First-principles data

compound  symmetry  system  method  remark  cell spin magnetic moment [Bohr magnetons]  highest spin moment of any atom [Bohr magnetons]
AlCoMn2  No. 216  W_{Co} center, 1 in 8  DFT (r2SCAN)  doubtful  61  3.660